With HSE06+D3(BJ), we obtain for trigonal Hf<sub>2</sub>PtS<sub>6</sub> [P-3m1] a theoretical band-gap energy of 1.12 eV. Calculations on orthorhombic BeCu<sub>2</sub>PbSe<sub>4</sub> [Ama2] (+4.5% shear deformation between [010] and [001]) with SevenNet-l3i5 (machine-learned potential) yield a strain energy per atom of 2.346 meV/atom and a shear stress τ of 0.723 GPa. Calculations on ZnRh7 [Fm-3m] with HSE12 (remark: without LO-TO splitting) yield a highest-frequency Γ mode without LO–TO splitting of 259 cm⁻¹. With DFT (PBEsol), we obtain for ZrSnSi2O8 [I-4] (-3% biaxial strain in the (001) plane) (remark: doubtful) a harmonic average of the effective mass of holes over crystal directions of 1.569 m_e. With r2SCAN meta-GGA, we obtain for K2TaBr6 [Fm-3m] an average volume per atom of 32.0 Å^3/atom. Experimentally, CrSi2 (P6222) has a band gap of 0.34 eV (300 K, bulk sample). Calculations on C40 CrSi2 [P6222] with WC yield a theoretical band-gap energy of 0.33 eV. Calculations on wurtzite-stannite Ag<sub>2</sub>HgSnSe<sub>4</sub> (+2% uniaxial strain parallel to [001]) with MACE-MPA-0 (machine-learned potential) yield a strain energy per atom of 1.831 meV/atom and a uniaxial normal stress (compression negative) of 1.014 GPa. Calculations on tetragonal Co<sub>2</sub>TaSi<sub>2</sub> [I4/mmm] (-2.4% (100) biaxial strain) with PET-OMat-S (machine-learned potential) yield a strain energy per atom of 15.79 meV/atom and a mean in-plane stress (negative in compression) of -8.284 GPa. With HSE06 hybrid DFT, we obtain for tetragonal Sc<sub>5</sub>PdSn<sub>4</sub> [P4/mmm] (remark: doubtful: it includes the strain energy of another functional's geometry) a ΔE<sub>f</sub> of -0.66 eV atom⁻¹. Calculations on cubic sodium tetraselenoantimonate (under 1.5 GPa) with DFT (PBEsol) (remark: doubtful) yield an ε(0) of 13.5. With HSE06+D3(BJ), we obtain for orthorhombic ScHSSe [Cmc2<sub>1</sub>] a theoretical direct band gap of 2.485 eV and a harmonic average of the effective mass of holes over crystal directions of 0.501 m_e. Calculations on monoclinic C<sub>2</sub>As<sub>2</sub>F<sub>12</sub>N<sub>2</sub>Te<sub>4</sub> [P2<sub>1</sub>/c] (under 1 GPa) with r2SCAN0 yield a theoretical band-gap energy of 2.94 eV. With PET-MAD-S 1.6 (machine-learned potential), we obtain for trigonal SrCd<sub>2</sub>N<sub>2</sub> [P-3m1] a Voigt–Reuss–Hill shear modulus of 49.60 GPa, a Young's modulus (Voigt–Reuss–Hill average) of 126.7 GPa, a C11 of 165.3 GPa, a C12 of 53.97 GPa, a C13 of 71.28 GPa and a C33 of 129.4 GPa. Calculations on cubic Ru<sub>3</sub>GaC [Pm-3m] with SOGGA yield a bulk modulus B<sub>0</sub> of 286 GPa. Calculations on trigonal ordered Si<sub>0.25</sub>Ge<sub>0.75</sub> [P3m1] (+3% biaxial strain in (0001), no Poisson relaxation) with DFT (PBEsol) yield a strain energy per atom of 20.92 meV/atom and a mean in-plane stress (negative in compression) of 4.836 GPa. Calculations on rhombohedral Ba<sub>6</sub>Ni<sub>5</sub>O<sub>15</sub> [R32] (under 9 GPa) with r2SCAN meta-GGA (remark: doubtful: two programs disagree under PBEsol) yield a smallest first-neighbour distance of barium of 2.496 Å. With WC, we obtain for tetragonal TiSiP [P4/nmm] an electronic density of states near the Fermi level (within about 0.2 eV) of 0.358 states/eV per atom. With PET-MAD-S 1.6 (machine-learned potential), we obtain for monoclinic Li<sub>2</sub>CuBiS<sub>4</sub> [Pc] an average volume per atom of 21.9 Å^3/atom. Calculations on cubic WRh<sub>3</sub> [Pm-3m] with LAK yield an electronic density of states near the Fermi level (within about 0.2 eV) of 0.699 states/eV per atom and a mean Fermi speed of 3.969 10⁵ m/s. With HSE06 hybrid DFT, we obtain for trigonal TaTi<sub>2</sub>Si<sub>2</sub>C<sub>5</sub> [P3m1] an electronic density of states near the Fermi level (within about 0.2 eV) of 0.285 states/eV per atom. Calculations on tetragonal Ti<sub>2</sub>Mn<sub>2</sub>Ir<sub>2</sub>AlGe [P-4m2] with PET-OMat-S (machine-learned potential) yield a ΔE<sub>f</sub> of -0.66 eV atom⁻¹. Calculations on Fe3Cu3C2 [R32] with DFT (PBEsol) yield a ΔE<sub>f</sub> of 0.28 eV atom⁻¹. Calculations on tetragonal Ru<sub>4</sub>CoPtAl<sub>6</sub> [P4/mmm] (-0.5% (001) biaxial strain) with PET-OMat-S (machine-learned potential) yield a strain energy per atom of 0.640 meV/atom and a mean in-plane stress (negative in compression) of -1.529 GPa. Calculations on trigonal SrTiV<sub>2</sub>O<sub>8</sub> [P-3m1] (+3.6% (11-20) biaxial strain) with r2SCAN meta-GGA yield a strain energy per atom of 13.98 meV/atom and a mean in-plane stress (negative in compression) of 4.344 GPa.